{"formula": "(Ca, Zr)-codoped w-GaN with Ca on 16.7% and Zr on 16.7% of cation sites", "case": "(0001) film, +2% epitaxial strain, one Ga32Ca8Zr8N48 SQS supercell", "xc": "r²SCAN", "remark": "not checked against measurements", "static dielectric constant perpendicular to c at fixed strain": 12.28, "low-frequency dielectric constant for E ∥ c, clamped cell": 15.64}